Within r2SCAN meta-GGA, B₂MnW (Amm2) is found to have a cell volume per atom of 9.6 Å^3/atom.
KCuFe2S4 (Pc) was studied in r2SCAN meta-GGA, where its largest local moment equals 3.35 μ_B, its μ_0M_s equals 0.00 T and its magnetic energy difference ΔE = E_other − E_FM (lowest-energy other order) equals -487.7 meV per magnetic atom.